{"formula": "TiNi2CuAl2 intermetallic", "sg": "#38", "case": "(010) face, 8.5 Å film", "xc": "EAM (force field)", "γ_surf [J m-2]": 1.26}
{"formula": "Rh3Pt intermetallic", "sg": "#123", "xc": "PET-OMat-S (machine-learned potential)", "cell volume per atom [Å^3/atom]": 14.4}
{"formula": "scandium indium nitride Sc2InN", "sg": "#194", "case": "(10-10) face, 14.0 Å film", "xc": "BEEF-vdW", "work function φ [eV]": 3.49}
{"formula": "(001) MgSi2O5 surface", "sg": "#63", "case": "4.8 Å film", "xc": "r2SCAN+D3(BJ)-ATM", "γ_surf [J m-2]": 1.15}
{"formula": "tin germanide SnGe5", "sg": "#164", "case": "neutral V_Sn defect, 36-atom cell", "xc": "DFT-PBEsol", "D(E) averaged from about 0.4 eV below to about 0.4 eV above EF [states/eV per atom]": 0.197}
{"formula": "WAlO4", "sg": "C2/m", "case": "Pb substituting for Al, 1 in 6", "xc": "optB88-vdW", "remark": "doubtful", "theoretical maximum gap around the Fermi energy [eV]": 0.500}
{"formula": "Sc6FeZn5 intermetallic", "sg": "#71", "case": "(001) face, 20.6 Å film", "xc": "DFT-HSE06", "work function φ [eV]": 3.79}
{"formula": "MnCr2GeSe6", "sg": "#146", "case": "neutral V_Cr defect (site 1 of 2), 30-atom cell", "xc": "DFT-r2SCAN", "mean outward displacement of first-shell atoms from the defect site [Å]": 0.042, "maximum displacement of a host atom from its unrelaxed position [Å]": 0.176}
{"formula": "strontium lanthanum fluoride Sr2LaF8", "sg": "#71", "xc": "vdW-DF3-opt2", "remark": "doubtful: it includes the strain energy of another functional's geometry", "formation energy from the elements [eV/atom]": -3.76}
{"formula": "Al4HfZr2C6", "sg": "R-3m", "case": "neutral Zr interstitial, 52-atom cell", "xc": "DFT-r2SCAN", "maximum displacement of a host atom from its unrelaxed position [Å]": 0.668}
{"formula": "In2MnNiO6", "sg": "P21/c", "case": "(010) surface, 10.6 Å film", "xc": "vdW-DF2", "net spin moment [Bohr magnetons per atom]": 0.50}
{"formula": "BaZnGa intermetallic", "sg": "#194", "case": "neutral V_Zn defect, 24-atom cell, from the pure elements", "xc": "DFT-HSE06", "remark": "doubtful: it includes the strain energy of another functional's geometry", "defect formation enthalpy ΔHf [eV]": 0.91}